DFT results

At the GGA-PBEsol level, AlBiTaNbO8 (space group P2) (remark: doubtful: the cell and its end members may not have kept one structure) shows an excess enthalpy over a mechanical mixture of P2 Bi2TaNbO8 and P2 Al2TaNbO8 of 86.46 meV per atom.